Computed values

DFT-PBEsol predicts that nitrogen impurity diffusion along the Σ7 [1̄11](321) STGB of FCC iridium (remark: the same calculation in r2SCAN missed its lab check) has a segregation energy from the Ir lattice interior, most stable bulk site as reference (negative = stable segregation) of -1.26 eV.